At the DFT (r2SCAN) level, an In atom (bonded to 5 O; 3.85 Å from the defect) at interstitial H (charge -1; as a hydroxyl; nearest metals Ga at 2.5 Å, Ga at 2.6 Å, In at 2.7 Å, In at 3.2 Å and Ga at 3.2 Å) in amorphous In-Ga oxide (In:Ga = 1:2) (remark: such values missed their lab check, which had only other elements; a learned potential made the glass; metals trap two of the electrons, and in HSE06 such forms are almost never as stable as charge +1; the sign means little, as η is near 1) shows a ¹¹⁵In quadrupolar coupling constant C_Q of -106 MHz and an asymmetry parameter η of the electric field gradient tensor of 0.96.
At the HSE06 on r2SCAN geometries level, an In atom (bonded to 6 O at 2.04 to 2.61 Å) in amorphous In-Ga-Zn-O (In:Ga:Zn = 1:4:1) (defect-free, quenched sample 6) (remark: such values missed their lab check, which had only other elements; a learned potential made the glass) shows a ¹¹⁵In quadrupolar coupling constant C_Q of 252 MHz.
According to DFT (r2SCAN), an In atom (bonded to 6 O at 2.14 to 2.40 Å) in In-Ga-O in the amorphous phase (In:Ga at. ratio 3:1) (defect-free, quenched sample 5) (remark: such values missed their lab check, which had only other elements; a learned potential made the glass) has a ¹¹⁵In quadrupolar coupling constant C_Q of 75 MHz and an asymmetry parameter η of the electric field gradient tensor of 0.86.
According to HSE06 on r2SCAN geometries, an In atom (bonded to 6 O; 3.68 Å from the defect) at an O vacancy (charge +2; the missing O was bonded to 4 In; nearest metals In at 2.2 Å, In at 2.4 Å, In at 2.5 Å, In at 2.7 Å and In at 3.6 Å) in amorphous In-Ga-Zn oxide (In:Ga:Zn = 4:1:1) (remark: such values missed their lab check, which had only other elements; a learned potential made the glass) has a ¹¹⁵In quadrupolar coupling constant C_Q of -93 MHz.
According to DFT (r2SCAN), an In atom (neighbours O at 2.07, 2.09, 2.10, 2.18, 2.20 and 2.55 Å; nearest metal In at 3.01 Å; 2.95 Å from the defect) at interstitial H (charge +1; as a hydroxyl; nearest metals In at 2.4 Å, Zn at 2.6 Å, In at 2.6 Å, In at 2.9 Å and Ga at 3.0 Å) in amorphous In-Ga-Zn-O (In:Ga:Zn = 3:1:1) (remark: such values missed their lab check, which had only other elements; a learned potential made the glass) has a ¹¹⁵In quadrupolar coupling constant C_Q of -240 MHz and an asymmetry parameter η of the electric field gradient tensor of 0.82.
According to HSE06 on r2SCAN geometries, an In atom (bonded to 5 O; 2.69 Å from the defect) at interstitial H (charge +1; as a hydroxyl; nearest metals In at 2.6 Å, In at 2.7 Å, In at 2.8 Å, Zn at 3.0 Å and In at 3.1 Å) in amorphous In-Zn oxide (In:Zn = 1:1) (remark: such values missed their lab check, which had only other elements; a learned potential made the glass) has a ¹¹⁵In quadrupolar coupling constant C_Q of -224 MHz.
At the LAK on r2SCAN geometries level, an In atom (neighbours O at 2.13, 2.19, 2.19, 2.22 and 2.23 Å; H at 1.97 Å; nearest metal Zn at 2.96 Å; 1.97 Å from the defect) at an O vacancy holding one H (charge +1; as H on metal; the missing O was bonded to 4 In; nearest metals In at 2.1 Å, In at 2.2 Å, In at 2.4 Å, In at 2.7 Å and Zn at 3.0 Å) in amorphous In-Ga-Zn-O (In:Ga:Zn = 2:1:3) (remark: such values missed their lab check, which had only other elements; a learned potential made the glass) shows a ¹¹⁵In quadrupolar coupling constant C_Q of 165 MHz and an asymmetry parameter η of the electric field gradient tensor of 0.43.
According to LAK on r2SCAN geometries, an In atom (bonded to 4 O; 3.80 Å from the defect) at an O vacancy (charge 0; the missing O was bonded to 3 In; nearest metals In at 1.6 Å, In at 2.0 Å, In at 2.1 Å, Zn at 3.6 Å and Zn at 3.6 Å) in In-Zn-O in the amorphous phase (In:Zn at. ratio 2:1) (remark: such values missed their lab check, which had only other elements; a learned potential made the glass) has a ¹¹⁵In quadrupolar coupling constant C_Q of 181 MHz.
According to DFT (r2SCAN), an In atom (bonded to 6 O at 2.13 to 2.29 Å) in In-Zn-O in the amorphous phase (In:Zn at. ratio 5:1) (defect-free, quenched sample 5) (remark: such values missed their lab check, which had only other elements; a learned potential made the glass) has a ¹¹⁵In quadrupolar coupling constant C_Q of 127 MHz and an asymmetry parameter η of the electric field gradient tensor of 0.41.
According to LAK on r2SCAN geometries, an In atom (with a share of the trapped electrons; neighbours O at 2.12, 2.14, 2.31 and 2.56 Å; nearest metal In at 2.83 Å; 1.66 Å from the defect) at an O vacancy holding one H (charge -1; as H on metal; the missing O was bonded to 2 In and 2 Zn; nearest metals In at 1.7 Å, In at 2.0 Å, Zn at 2.3 Å, Zn at 2.9 Å and Ga at 3.6 Å) in amorphous In-Ga-Zn oxide (In:Ga:Zn = 5:1:3) (remark: such values missed their lab check, which had only other elements; a learned potential made the glass; it may ionize in a larger cell; metals trap two of the electrons, and in HSE06 such forms are almost never as stable as charge +1; the sign means little, as η is near 1) has a ¹¹⁵In quadrupolar coupling constant C_Q of 305 MHz and an asymmetry parameter η of the electric field gradient tensor of 0.90.
At the DFT (r2SCAN) level, an In atom (bonded to 6 O at 2.09 to 2.37 Å) (the higher in coupling of 2 such) in In2O3 with an amorphous structure (defect-free, quenched sample 7) (remark: such values missed their lab check, which had only other elements; a learned potential made the glass) shows a ¹¹⁵In quadrupolar coupling constant C_Q of -224 MHz and an asymmetry parameter η of the electric field gradient tensor of 0.50.
According to DFT (r2SCAN), an In atom (bonded to 7 O; to 6 O without the defect; 2.86 Å from the defect) at interstitial H (charge -1; as a hydroxyl; nearest metals Ga at 2.4 Å, In at 2.5 Å, In at 2.7 Å, In at 2.7 Å and In at 2.8 Å) in amorphous In-Ga oxide (In:Ga = 2:1) (remark: such values missed their lab check, which had only other elements; a learned potential made the glass; metals trap two of the electrons, and in HSE06 such forms are almost never as stable as charge +1) has a ¹¹⁵In quadrupolar coupling constant C_Q of 260 MHz and an asymmetry parameter η of the electric field gradient tensor of 0.16.
According to LAK on r2SCAN geometries, an In atom (bonded to 5 O; to 6 O without the defect; 2.33 Å from the defect) at an O vacancy holding two H (charge +2; as one H on metal and a hydroxyl; the missing O was bonded to 2 In and 2 Ga; nearest metals Ga at 1.7 Å, In at 2.3 Å, In at 2.4 Å, Ga at 2.6 Å and In at 3.5 Å) in amorphous In-Ga-Zn oxide (In:Ga:Zn = 3:2:1) (remark: such values missed their lab check, which had only other elements; a learned potential made the glass) has a ¹¹⁵In quadrupolar coupling constant C_Q of -208 MHz.
At the DFT (r2SCAN) level, an In atom (bonded to 6 O; 3.69 Å from the defect) at interstitial H (charge -1; as H on metal; nearest metals Ga at 1.5 Å, In at 2.2 Å, Ga at 2.7 Å, Ga at 3.1 Å and Ga at 3.2 Å) in In-Ga-O in the amorphous phase (In:Ga at. ratio 1:5) (remark: such values missed their lab check, which had only other elements; a learned potential made the glass; usually not the lowest form at this charge) shows a ¹¹⁵In quadrupolar coupling constant C_Q of 235 MHz and an asymmetry parameter η of the electric field gradient tensor of 0.89.
According to HSE06 on r2SCAN geometries, an In atom (bonded to 7 O; to 6 O without the defect; 2.40 Å from the defect) at an O vacancy (charge +2; the missing O was bonded to 3 In and 1 Ga; nearest metals In at 2.4 Å, In at 2.4 Å, In at 2.5 Å, Ga at 2.6 Å and Ga at 2.6 Å) in amorphous In-Ga-Zn-O (In:Ga:Zn = 2:3:1) (remark: such values missed their lab check, which had only other elements; a learned potential made the glass; includes a lasting rearrangement of the glass) has a ¹¹⁵In quadrupolar coupling constant C_Q of -105 MHz.
According to DFT (r2SCAN), an In atom (bonded to 5 O; 3.89 Å from the defect) at an O vacancy (charge +2; the missing O was bonded to 2 In and 1 Zn; nearest metals Zn at 1.7 Å, In at 2.5 Å, In at 2.6 Å, In at 3.4 Å and In at 3.5 Å) in amorphous In-Ga-Zn oxide (In:Ga:Zn = 10:1:1) (remark: such values missed their lab check, which had only other elements; a learned potential made the glass) has a ¹¹⁵In quadrupolar coupling constant C_Q of 260 MHz and an asymmetry parameter η of the electric field gradient tensor of 0.70.
According to DFT (r2SCAN), an In atom (bonded to 5 O; 3.73 Å from the defect) at an O vacancy holding two H (charge 0; as two H on metals; the missing O was bonded to 2 In and 1 Ga; nearest metals Ga at 1.7 Å, In at 2.2 Å, In at 2.2 Å, In at 3.6 Å and Ga at 3.7 Å) in In-Ga-O in the amorphous phase (In:Ga at. ratio 1:1) (remark: such values missed their lab check, which had only other elements; a learned potential made the glass; the sign means little, as η is near 1) has a ¹¹⁵In quadrupolar coupling constant C_Q of 227 MHz and an asymmetry parameter η of the electric field gradient tensor of 0.92.
At the DFT (r2SCAN) level, an In atom (bonded to 6 O; 3.76 Å from the defect) at an O vacancy holding one H (charge -1; as H on metal; the missing O was bonded to 2 In and 2 Zn; nearest metals Zn at 1.8 Å, Zn at 2.0 Å, In at 2.1 Å, In at 2.6 Å and Zn at 3.8 Å) in InGaZnO4 with an amorphous structure (remark: such values missed their lab check, which had only other elements; a learned potential made the glass; it may ionize in a larger cell; metals trap two of the electrons, and in HSE06 such forms are almost never as stable as charge +1) shows a ¹¹⁵In quadrupolar coupling constant C_Q of 165 MHz and an asymmetry parameter η of the electric field gradient tensor of 0.80.
According to HSE06 on r2SCAN geometries, an In atom (bonded to 6 O at 2.15 to 2.25 Å) in amorphous In-Ga-Zn-O (In:Ga:Zn = 5:1:6) (defect-free, quenched sample 7) (remark: such values missed their lab check, which had only other elements; a learned potential made the glass) has a ¹¹⁵In quadrupolar coupling constant C_Q of -156 MHz.
At the HSE06 on r2SCAN geometries level, an In atom (bonded to 5 O; to 6 O without the defect; 2.82 Å from the defect) at interstitial H (charge -1; as H on metal; nearest metals Zn at 1.7 Å, In at 1.9 Å, In at 2.8 Å, Zn at 2.8 Å and Zn at 2.9 Å) in In-Zn-O in the amorphous phase (In:Zn at. ratio 1:5) (remark: such values missed their lab check, which had only other elements; a learned potential made the glass; usually not the lowest form at this charge) shows a ¹¹⁵In quadrupolar coupling constant C_Q of -208 MHz.